compound  functional  result
zinc-doped GaAs with a dopant concentration of 10^18.1 cm⁻³, annealed at 500 °C after growth at 750 °C, an anion share of 0.2 and a hydrogen partial pressure of 10^−2 bar  VASP (PBEsol with hybrid band edges)  log10 of the p-type carrier density in 1/cm³ 18.04; acceptor ionization energy E_A 0.0223 eV; log10(compensating charge concentration [cm^-3]) 12.9; supersaturation in energy terms -0.516 eV
GaAs grown in a hydrogen ambient (10^0 bar, 600 °C, anion share 0.5) with Be at a doping level of 10^18.5 cm⁻³  Ours   (r2SCAN)  log10 of the p-type carrier density in 1/cm³ 18.50; base-10 logarithm of the equilibrium solubility in cm⁻³ 20.37; supersaturation in energy terms -0.721 eV